Compound & Space group & System & Method & Remark & Result \\
\hline
In$_3$Te & R$\bar{3}$m & - & PBEsol+D3(BJ) & - & average DOS within approximately ±0.2 eV of the Fermi level 0.407 states/eV per atom; ⟨v$_F$⟩ 9.614 10⁵ m/s \\
FeF$_4$ & Cmmm & under uniaxial strain of +0.75% in the [100] direction & r2SCAN+rVV10 & not the ground state & highest Γ-point phonon frequency of the simulation cell 794.0 cm-1; maximum local spin moment 3.190 Bohr magnetons; elastic strain energy 0.040 meV atom⁻¹; stress along the uniaxial loading direction (positive for tension) -0.034 GPa \\
ZrSiC$_2$ & P3m1 & - & GGA-PBEsol & - & mean atomic volume 13.1 A^3/atom \\
Ca4Nb2O9 & P63/m & - & LDA & doubtful: it includes the strain energy of another functional's geometry & heat of formation -3.33 eV/atom \\
Cs$_4$In$_4$PoTe$_3$ & I4mm & - & vdW-DF-C09 & - & heat of formation -0.67 eV/atom \\
ScIr$_2$AuB$_2$ & Cmmm & - & GGA-PBEsol & - & elastic Debye temperature θ$_D$ 383.4 K \\
KAgF6 & R-3m & at 1.5 GPa & HSE06 & - & calculated band gap E$_g$ 3.35 eV \\
ScAgS$_2$ & P$\bar{3}$m1 & - & r²SCAN & - & density ρ 4.672 g/cm^3; ⟨d$_{NN}$⟩ 2.641 Å; lattice constant a 3.720 Å; c 6.433 Å; average of the 6 shortest interatomic distances from the S site 2.686 Å \\